We ran r²SCAN+U on Fe₂MnLi₆O₆ (C2/m) and found that its electron effective mass is 7.10 m₀.
We ran DFT (r2SCAN) on Ta₄Cu₃AgO₁₂ (Im3̄) and found that its electron effective mass is 0.60 m₀.
We ran r²SCAN+rVV10 on Sc₂Cs₃As₃ (P2₁/m) and found that its electron effective mass is 2.20 m₀.
When panichiite (N₂H₈SnCl₆) is calculated with r²SCAN+rVV10, the electron effective mass is 0.53 m₀.